We ran r2SCAN meta-GGA on Zn3HgW2O8 (space group P1) and found that its mean atomic volume is 14.0 Å^3/atom. We ran PET-MAD-S 1.6 (machine-learned potential) on CsY$_{2}$TlSe$_{4}$ (space group P$\bar{6}$m2, No. 187) and found that its mean atomic volume is 30.9 Å^3/atom. We ran r2SCAN+rVV10 on PbSc$_{2}$RuO$_{6}$ (space group R3, No. 146) ((0001) biaxial strain, ε = +1%) and found that its mean atomic volume is 12.7 Å^3/atom. When Zr$_{4}$PdAu (space group Cmmm, No. 65) is calculated with r2SCAN+SOC, the mean atomic volume is 20.6 Å^3/atom. When Zr3C2As (space group P63/mmc) is calculated with r2SCAN meta-GGA, the mean atomic volume is 15.3 Å^3/atom. When CaAu$_{4}$P$_{2}$ (space group R$\bar{3}$m, No. 166) is calculated with r2SCAN+SOC, the mean atomic volume is 18.9 Å^3/atom. We ran DFT (PBEsol) on monoclinic HgSc2Se2Te2 (space group C2, monoclinic) (-1.5% biaxial strain in the (001) plane) and found that its mean atomic volume is 31.2 Å^3/atom. When Rb$_{2}$Ca$_{2}$H$_{4}$ClF (space group I4/mmm, No. 139) is calculated with DFT (PBEsol), the mean atomic volume is 19.8 Å^3/atom.